Computed values

r2SCAN+rVV10 gives Pt2RhO6 in C2/m an average volume of platinum atoms by Bader partitioning of 12.9 Å^3, an average volume of rhodium atoms by Bader partitioning of 11.6 Å^3 and an average volume of oxygen atoms by Bader partitioning of 11.2 Å^3.
r²SCAN predicts that TaMnGa in Imma has an atomic volume of 14.9 Å3/atom.
r2SCAN+rVV10 gives LaSbS in P4/nmm a total DOS at the Fermi energy calculated with SOC of 0.09 per eV per atom.
r²SCAN predicts that BaAgMnSe3 in P21/m has an average volume of silver atoms by Bader partitioning of 18.9 Å^3, an average volume of barium atoms by Bader partitioning of 26.9 Å^3, an average volume of manganese atoms by Bader partitioning of 12.2 Å^3 and an average volume of selenium atoms by Bader partitioning of 30.5 Å^3.
r2SCAN+rVV10 predicts that RbFeNbTe3 in P21/m has an electron occupation of the 5s subshell per tellurium atom of 1.8, a band center ε_5s − E_F of occupied Te states of -11.63 eV, an electron occupation of the 5p subshell per tellurium atom of 4.5 and a band center ε_5p − E_F of occupied Te states of -3.23 eV.
r²SCAN predicts that MgIn2N2 in R-3m has an energy separation between the two highest valence bands of 0.29 eV.
r2SCAN shifted to the HSE06 gap + spin-orbit coupling gives Hg2GeTe4 in I-4 a RI at 589 nm (polarization ⊥ c) of 3.98 and a c-axis refractive index at 589 nm of 3.90.
r²SCAN predicts that Ca2Pd3As in R-3m has a magnitude of e²qQ/h at the As site of 58.8 MHz and a highest nuclear quadrupole resonance frequency of arsenic of 29.4 MHz.
r²SCAN gives LaInGe2 in P4/mmm (remark: metallic, and in good metals electrons carry most of the heat) a Pugh's ratio B/G of 1.83, a longitudinal sound velocity of 4.06 km/s, a transverse sound velocity of 2.28 km/s, an average acoustic velocity of 2.54 km/s, a Debye temperature (Θ_D) of 264 K and a κ_ph,min of 0.58 W m⁻¹ K⁻¹.
r²SCAN predicts that LiYbAlCl6 in P-31c has an electron effective mass m_n* (density of states) of 2.9 mₑ, an effective density of states in the conduction band at 300 K of 1.2e+20 per cm³, an energy separation to the next conduction band of 0.17 eV and an energy separation between the two highest valence bands of 0.00 eV.
r²SCAN predicts that NbNi9Cu2 in P4/mmm has a ρλ product along the least favorable axis of 20.2 ×10⁻¹⁶ Ω m² and a current spin polarisation P of 25 %.
r2SCAN+rVV10 shifted to the HSE06 gap gives C24H46Cl2P2Pd in P-1 a RI (long-wavelength limit) of 1.71, an ε_∞ of 2.93, an index of refraction at 589 nm of 1.74, a Δn (long-wavelength limit) of 0.083, a Δn at 589 nm of 0.105 and an Abbe coefficient of 36.
r²SCAN predicts that La3Rh4Bi2Sb2 in P-3m1 has a magnitude of e²qQ/h at the Sb site of 111 MHz and a highest nuclear quadrupole resonance frequency of antimony of 33.2 MHz.
r²SCAN gives Ca2BiO4 in Fd-3m an average volume of calcium atoms by Bader partitioning of 11.5 Å^3, an average volume of bismuth atoms by Bader partitioning of 20.2 Å^3 and an average volume of oxygen atoms by Bader partitioning of 16.4 Å^3.
r²SCAN gives NbCrB in Pnma a compression modulus of 273 GPa.
r²SCAN gives CsNa3Hg in P21/m an imaginary dielectric function ε_2 (interband only) at 0.5 eV of 35, an imaginary dielectric function ε_2 (interband only) at 0.75 eV of 38, an imaginary dielectric function ε_2 (interband only) at 1 eV of 24, an imaginary dielectric function ε_2 (interband only) at 1.25 eV of 17, an imaginary dielectric function ε_2 (interband only) at 1.5 eV of 12 and an imaginary dielectric function ε_2 (interband only) at 2 eV of 5.0.